DFT results

r2SCAN predicts that a missing oxygen atom with 2 added hydrogen atoms near the GaN(1-100)/SiO2 interface (in the amorphous SiO2, 0.7 Å away from interface 1) (remark: one site in one model; one charge is only metastable; the passivant doesn't stay bonded at the defect; includes a wider rearrangement of the stack; the same calculation in HSE06 missed its lab check) has a transition level above valence band of GaN (+4/+2) of -0.54 eV and a transition level above valence band of GaN (+3/+2) of -1.88 eV.